Computed values

B3LYP-D4/C-PCM predicts that the second transition state in the aqueous cleavage of the Ge-N bond of Ge(OH)3-NHGeH3 (a cluster model of germanium oxynitride) by H3PO4 (3 further explicit waters, etchant at 1 mol/L, associative path; at this point: Ge-N breaks) has a Ge-N distance (bond to the leaving group) of 2.885 Å and a magnitude of the imaginary frequency of 109 cm-1.

HSE06 gives a vacancy of O next to a vacancy of O in MgO (Fm-3m) (charge +1, spin 1/2, about D2h symmetry, nucleus: O with 6 Mg at 2.09 to 2.13 Å, 2.09 Å from the atom with the most spin, mean of 2 alike) a net p spin on the atom (in its PAW sphere) of 0.011 electrons.

r²SCAN+rVV10 predicts that a substrate-free HfO2 film 8 cation layers thick, cut parallel to the (112) plane of the tetragonal P42/nmc crystal (indexed on a 3.6 × 3.6 × 5.2 Å cell, 1×2 cell, bare) (remark: not checked against measurements) has an energy of the crystal that it was cut from relative to the bulk monoclinic (P21/c) phase of 127.8 meV per cation.

transition-state theory with Eckart tunneling on PW6B95-D3(BJ)//ωB97X-D3(BJ) predicts that the gas-phase reaction HfCpCl3 + Si(OH)(NH2)3 → Hf(OSi(NH2)3)Cl3 + CpH (second reactant: a molecular model of a silanol on nitride; surface modeled: silicon nitride) (remark: not checked against measurements; another of the model's groups binds in the highest saddle, which may lie too low) has a log10 of the rate constant in cm³ molecule⁻¹ s⁻¹ (100 °C, high-pressure limit) of -20.1, a log10 of the rate constant in cm³ molecule⁻¹ s⁻¹ (200 °C, high-pressure limit) of -19.6, a log10 of the rate constant in cm³ molecule⁻¹ s⁻¹ (300 °C, high-pressure limit) of -19.2 and a log10 of the rate constant in cm³ molecule⁻¹ s⁻¹ (400 °C, high-pressure limit) of -18.9.